{"formula": "H-terminated Si(001)-(2×1)", "case": "band of the Si-B stretch of BH2 bonded to two Si (mixed with the motion of the slab's own bonds; the lower in wavenumber of 2 such; one mode per cell) at the reacting site after the step BH3(g) + H* → BH2* + H2(g) (at a surface Si atom), supercell cross-section 2.4 nm²", "xc": "DFT (PBEsol)", "remark": "not checked against measurements; the product may have lower forms", "infrared band strength per cell for out-of-plane polarisation [km/mol]": 1.3}
{"formula": "amorphous SiO2 with 4.1 Si-CH3 per nm²", "case": "band of the rock of CH3 bonded to Si (the lower in wavenumber of 2 such; 2 modes per cell), supercell cross-section 1.5 nm²", "xc": "rev-vdW-DF2", "remark": "not checked against measurements; one small patch, and a learned potential made the glass", "infrared band strength per cell for out-of-plane polarisation [km/mol]": 1.3}